P63/mmc Tl(10-10) on R-3c Al6Ge5(10-11) by r2SCAN+rVV10 => shortest distance across the interface 2.87 Å, interface dipole potential -0.654 eV
P-3m1 Sb2Te(0001) on P4/nmm WO3(001) by r2SCAN+rVV10 with HSE06 band edges (remark: this method failed a lab check: a barrier's change between two metals on one substrate) => Schottky barrier height for electrons -0.192 eV, Schottky barrier height for holes 1.86 eV
ZrRu(100) on Zr3GeO8(001) by r2SCAN+rVV10 with HSE06 band edges (remark: this method failed a lab check: a barrier's change between two metals on one substrate) => Schottky barrier height for electrons 0.940 eV, Schottky barrier height for holes 4.78 eV
titanium digermanide (111) on ditantalum nitride (10-10) by r2SCAN+rVV10 => ideal work of separation (W_sep) 3.18 J/m^2, shortest distance across the interface 2.16 Å, contact potential difference Φ(film) − Φ(substrate) 0.226 eV